First-principles data

Formula & System & Theory & Remark & Result \\
\hline
polar orthorhombic (Pca21) HfO2 with La on 12.5% of the cation sites and Nb on 12.5% of the cation sites & stress-free, one quasi-random Hf24La4Nb4O64 cell, uniform polarization reversal through the tetragonal structure & LDA & not checked against measurements & barrier height for polarization switching 28.4 meV per formula unit; energy difference between the reversed and initial states at fixed dopant positions -8.1 meV per formula unit; ferroelectric polarization P$_s$ along c, half of the total reversal 2P_s 53.5 μC/cm2 \\
polar orthorhombic (Pca21) HfO$_2$ with Lu on 6.25% of the cation sites and Nb on 6.25% of the cation sites & cell relaxed to zero stress, single Hf$_{28}$Lu$_2$Nb$_2$O$_{64}$ SQS, lowest-energy polarization inversion path found with no imposed uniformity, 32 f.u. & r²SCAN & not checked against measurements & barrier height for polarization switching 61.9 meV per formula unit \\
wurtzite GaN with 45.8% Sc on the cation sublattice & cell relaxed to zero stress, single Ga$_{26}$Sc$_{22}$N$_{48}$ SQS, lowest-energy polarization inversion path found with no imposed uniformity, 48 f.u. & LDA & not checked against measurements & barrier height for polarization switching 64.7 meV per formula unit \\
vacancy-compensated Mg-doped Pca2₁ HfO$_2$, Mg on 3.12% of cation sites and vacancies on 1.56% of O sites & ε = +2% (biaxial), (111) film, Hf$_{31}$MgO$_{63}$ SQS supercell, uniform P reversal, spacer and polar layers trading places & r2SCAN+rVV10 & not checked against measurements; another path to the same state is lower & barrier height for polarization switching 64.6 meV per formula unit \\
wurtzite Al$_{0.75}$Sc$_{0.25}$N with 8.33% Gd on the cation sublattice & zero stress, single Al$_{32}$Sc$_{12}$Gd$_4$N$_{48}$ SQS, homogeneous polarization switching via the nonpolar h-BN-like phase & r²SCAN & not checked against measurements & barrier height for polarization switching 150.6 meV per formula unit; energy difference between the reversed and initial states at fixed dopant positions 15.2 meV per formula unit \\
Hf$_{0.5}$Zr$_{0.5}$O$_2$ (Pca2₁) doped with Ce at 6.25% of the cation sublattice & biaxially strained (-3%) (111) film, single Hf$_{15}$Zr$_{15}$Ce$_2$O$_{64}$ SQS, coherent polarization reversal, O-crossing path through Pbcm (cation planes traversed) & HSE06 on r2SCAN+rVV10 geometries & not checked against measurements & barrier height for polarization switching 146.5 meV per formula unit \\
wurtzite Al$_{0.75}$Sc$_{0.25}$N with 16.7% La on the cation sublattice & (0001) epitaxial film, +2% biaxial strain, alloy modeled by one Al$_{28}$Sc$_{12}$La$_8$N$_{48}$ SQS, polarization reversal of 48 formula units along the lowest path found without constraints & r2SCAN+rVV10 & not checked against measurements & barrier height for polarization switching 20.8 meV per formula unit \\
vacancy-compensated Ca-doped Pca2₁ Hf$_{0.5}$Zr$_{0.5}$O$_2$, Ca on 3.12% of cation sites and vacancies on 1.56% of O sites & biaxially strained (+3%) (001) film, single Zr$_{16}$Hf$_{15}$CaO$_{63}$ SQS, coherent polarization reversal, O-crossing path through Pbcm (cation planes traversed) & HSE06 on r2SCAN+rVV10 geometries & not checked against measurements & barrier height for polarization switching 197.9 meV per formula unit \\
HfO$_2$ (Pca2₁) doped with Te at 3.12% of the cation sublattice & cell relaxed to zero stress, single Hf$_{31}$TeO$_{64}$ SQS, lowest-energy polarization inversion path found with no imposed uniformity, 32 f.u. & HSE06 on r2SCAN+rVV10 geometries & not checked against measurements & barrier height for polarization switching 74.0 meV per formula unit \\
wurtzite GaN with 8.33% Sc on the cation sublattice & Ga$_{44}$Sc$_4$N$_{48}$ SQS (one configuration), (0001) film strained biaxially by -1%, homogeneous +P to -P or reverse switching through the layered hexagonal structure & HSE06 on r2SCAN+rVV10 geometries & not checked against measurements & barrier height for polarization switching 565.8 meV per formula unit \\
polar orthorhombic (Pca21) HfO2 with Gd on 6.25% of the cation sites and Ta on 6.25% of the cation sites & stress-free, one quasi-random Hf28Gd2Ta2O64 cell, uniform polarization reversal with oxygen crossing the cation planes, through Pbcm & r2SCAN+rVV10 & not checked against measurements & barrier height for polarization switching 157.0 meV per formula unit; energy difference between the reversed and initial states at fixed dopant positions 0.5 meV per formula unit; ferroelectric polarization P$_s$ along c, half of the total reversal 2P_s 67.7 μC/cm2 \\
polar orthorhombic (Pca21) Hf0.5Zr0.5O2 with La on 6.25% of the cation sites and compensating vacancies on 1.56% of the O sites & (111) film at -2% biaxial strain, one quasi-random Hf15Zr15La2O63 cell, uniform polarization reversal with oxygen crossing the cation planes, through Pbcm & LDA & not checked against measurements & barrier height for polarization switching 123.8 meV per formula unit; energy difference between the reversed and initial states at fixed dopant positions 10.5 meV per formula unit; ferroelectric polarization P$_s$ along c, half of the total reversal 2P_s 63.6 μC/cm2 \\